Calculated properties

When Cs3RbOI2 in Immm (+2% biaxial strain in the (001) plane, other dimensions held) is calculated with PET-OMat-S (machine-learned potential), the strain-induced change in total energy is 2.598 meV atom⁻¹ and the half-trace of the in-plane stress tensor (compression negative) is 0.418 GPa.